DFT results

NiPaU2S5 in Cmc21; r²SCAN; density of electronic states at ε<sub>F</sub> 0.28 per eV per atom
tetragonal SrPd<sub>2</sub>InGa in P4/nmm; r²SCAN; density of electronic states at ε<sub>F</sub> 0.48 per eV per atom
AmScSb in P4/nmm; r²SCAN+rVV10; density of electronic states at ε<sub>F</sub> 0.51 per eV per atom
orthorhombic Sr<sub>4</sub>AgGa<sub>3</sub> in Pmm2; r²SCAN; density of electronic states at ε<sub>F</sub> 0.85 per eV per atom